Calculations on the reaction Ta(CH3)3Cl2* → Ta(CH2)(CH3)2Cl2* + H* on Al-terminated Al3Ta(110) precovered with 7.2 CH3 per nm² (1.4 nm² cell) with rev-vdW-DF2 (remark: the layer has a lower arrangement that the search missed; a lower path may have been missed) yield a C–H distance in the transition state, breaking bond of 1.65 Å, an imaginary frequency of the transition state (magnitude, rigid slab) of 1330 cm^-1, a total net Bader charge of the adsorbed species in the TS geometry of -0.78 e and a zero-point energy correction to the forward activation energy of -0.19 eV.
Calculations on CH3CH2CH2* → CH3CH2CH* + H* on the Mo/Si-terminated (110) surface of tetragonal MoSi2 with rev-vdW-DF2 yield a C–H distance in the transition state, breaking bond of 1.75 Å, an imaginary frequency of the transition state (magnitude, rigid slab) of 750 cm^-1, a total net Bader charge of the adsorbed species in the TS geometry of -0.98 e and a zero-point energy correction to the forward activation energy of -0.17 eV.
With rev-vdW-DF2, we obtain for the reaction Ni(iPr-amd)2* → Ni(CH3CH(CH3)NC(CH3)NC(CH3)CH3)(iPr-amd)* + H* on Al/Ni-terminated NiAl(110) precovered with 8.5 H per nm² (1.64 nm² cell, iPr-amd: N,N'-diisopropylacetamidinate) (remark: the barrier may be far too high, as the path may not begin at the reactant's lowest pose; the surface itself rearranges) a C–H distance in the transition state, breaking bond of 1.69 Å, an imaginary frequency of the transition state (magnitude, rigid slab) of 618 cm^-1, a total net Bader charge of the adsorbed species in the TS geometry of -0.96 e and a zero-point energy correction to the forward activation energy of -0.18 eV.
With rev-vdW-DF2, we obtain for cyclo[CH2CHCHCHCHCHCHCH](ads) + O(ads) → cyclo[CCHCH2CHCHCHCHCH](ads) + OH(ads) on Rh(100) a C–H distance in the transition state, breaking bond of 1.47 Å, a TS H···O distance (bond formation) of 1.14 Å, an imaginary frequency of the transition state (magnitude, rigid slab) of 940 cm^-1, a total net Bader charge of the adsorbed species in the TS geometry of -0.84 e and a zero-point energy correction to the forward activation energy of -0.16 eV.
Calculations on the reaction Ti(N(CH3)2)2Cl2* → Ti(CH3NCH2)(N(CH3)2)Cl2* + H* on Si-terminated C54-TiSi2(111) precovered with 3.7 N(CH3)2 per nm² (A = 1.36 nm²) with rev-vdW-DF2 yield a C–H distance in the transition state, breaking bond of 1.95 Å, an imaginary frequency of the transition state (magnitude, rigid slab) of 132 cm^-1, a total net Bader charge of the adsorbed species in the TS geometry of -0.56 e and a zero-point energy correction to the forward activation energy of -0.16 eV.
With rev-vdW-DF2, we obtain for CH3N(CH3)CH(O)CHN(CH3)CH3* dissociation to CH3N(CH2)CHCH(O)N(CH3)CH3* + H* at the (0001) surface of cobalt a C–H distance in the transition state, breaking bond of 1.50 Å, an imaginary frequency of the transition state (magnitude, rigid slab) of 968 cm^-1, a total net Bader charge of the adsorbed species in the TS geometry of -0.88 e and a zero-point energy correction to the forward activation energy of -0.17 eV.
Calculations on reaction of adsorbed hfac with adsorbed O to give CF3C(O)CC(CF3)O* and OH* on Ir(100) (hfac: hexafluoroacetylacetonate) with rev-vdW-DF2 (remark: the barrier may be too low, as DFT didn't follow the whole path) yield a C–H distance in the transition state, breaking bond of 1.58 Å, a TS H···O distance (bond formation) of 1.11 Å, an imaginary frequency of the transition state (magnitude, rigid slab) of 487 cm^-1, a total net Bader charge of the adsorbed species in the TS geometry of -1.67 e and a zero-point energy correction to the forward activation energy of -0.15 eV.
Calculations on CH2OH* → CHOH* + H* on the Al-terminated Ni2Al3(10-11) surface with rev-vdW-DF2 yield a C–H distance in the transition state, breaking bond of 2.20 Å, an imaginary frequency of the transition state (magnitude, rigid slab) of 253 cm^-1, a total net Bader charge of the adsorbed species in the TS geometry of -1.08 e and a zero-point energy correction to the forward activation energy of -0.17 eV.
With rev-vdW-DF2, we obtain for the reaction Ru(Me-amd)2(CO)2* → Ru(CH3NC(CH3)NCH2)(Me-amd)(CO)2* + H* on Al-terminated RuAl(100) precovered with 1.9 Me-amd per nm² (1.61 nm² cell, Me-amd: N,N'-dimethylacetamidinate) a C–H distance in the transition state, breaking bond of 1.48 Å, an imaginary frequency of the transition state (magnitude, rigid slab) of 1357 cm^-1, a total net Bader charge of the adsorbed species in the TS geometry of -2.85 e and a zero-point energy correction to the forward activation energy of -0.21 eV.
With rev-vdW-DF2, we obtain for the dissociation of adsorbed CH3CH2OH into adsorbed CH3CHOH and H on C2H5-precovered Ru(0001) (4.9 C2H5 per nm²) (A = 1.02 nm²) (remark: the layer has a lower arrangement that the search missed; the barrier may be too high, as the path starts above the reactants' lowest state; the search may have missed a lower arrangement of the layer) a C–H distance in the transition state, breaking bond of 1.56 Å, an imaginary frequency of the transition state (magnitude, rigid slab) of 928 cm^-1, a total net Bader charge of the adsorbed species in the TS geometry of -0.14 e and a zero-point energy correction to the forward activation energy of -0.16 eV.
With rev-vdW-DF2, we obtain for Co(CH2CHCH2)(CO)3(ad) → Co(CH2CHCH)(CO)3(ad) + H(ad) on Co/Si-terminated CoSi(100) precovered with 6.4 × 10¹⁴ Cl atoms/cm² (A = 1.56 nm²) (remark: the barrier may be too high, as the path starts above the reactants' lowest state; the surface itself rearranges; the layer rearranges into a higher form than its reference, and a lower one may exist) a C–H distance in the transition state, breaking bond of 1.43 Å, an imaginary frequency of the transition state (magnitude, rigid slab) of 392 cm^-1, a total net Bader charge of the adsorbed species in the TS geometry of -0.32 e and a zero-point energy correction to the forward activation energy of -0.15 eV.
Calculations on CH2CHCHO* dissociation to CH2CHCO* + H* at the (111) surface of nickel with rev-vdW-DF2 yield a C–H distance in the transition state, breaking bond of 1.66 Å, an imaginary frequency of the transition state (magnitude, rigid slab) of 751 cm^-1, a total net Bader charge of the adsorbed species in the TS geometry of -0.71 e and a zero-point energy correction to the forward activation energy of -0.20 eV.